First-principles data

WTiGe [P-62m]
functional: DFT-PBEsol
mass per unit volume: 10.91 g cm⁻³
nearest-neighbor distance averaged over all atoms: 2.585 Å
unit cell dimension a: 7.000 Å
c-axis length: 3.274 Å
average nearest-neighbor distance at the 12-coordinate W site: 2.843 Å